Simulation summary

r2SCAN predicts that LaYCuAg (P4mm) has a number of electrons in occupied 3d states per Cu atom of 9.7, an EF-referenced center of mass of the occupied Cu 3d partial DOS of -3.07 eV, a number of electrons in occupied 4d states per Ag atom of 9.7 and an EF-referenced center of mass of the occupied Ag 4d partial DOS of -5.18 eV. r2SCAN gives LaCu₂Ga₂ (I4/mmm) a number of electrons in occupied 4s states per Ga atom of 1.2, an EF-referenced center of mass of the occupied Ga 4s partial DOS of -6.51 eV, a number of electrons in occupied 4p states per Ga atom of 2.5 and an EF-referenced center of mass of the occupied Ga 4p partial DOS of -2.45 eV.